crystal, symmetry, functional, distance between the nearest ruthenium and gallium atoms [Å], distance between the nearest gallium and germanium atoms [Å], distance between the nearest calcium and ruthenium atoms [Å]
Ga₃RuCa₃Ge₂, P6̄2m, r²SCAN, 2.69, 2.73, 2.88